Crystal & Case & Method & Remark & Mean defect scattering rate of 1.5 THz phonons [ns⁻¹] & Mean defect scattering rate of 2 THz phonons [ns⁻¹] & Mean defect scattering rate of 3 THz phonons [ns⁻¹] & Mean defect scattering rate of 4 THz phonons [ns⁻¹] & Mean defect scattering rate of 6 THz phonons [ns⁻¹] & Mean defect scattering rate of 8 THz phonons [ns⁻¹] \\
\hline
corundum-type Ga2O3 & Ni_i defect, charge state +2, 2 unpaired electrons, free-carrier scattering neglected, defect concentration 1 × 10²⁰ cm⁻³ & HSE06 (partly with r2SCAN force constants) + T-matrix and Boltzmann transport & the same calculation in r2SCAN missed its lab check on dopants that give free carriers; the defect's scattering is probably a little low; leaves out scattering by the defect's spin or reorientation & 5.2 & 18 & 140 & 150 & 140 & 170 \\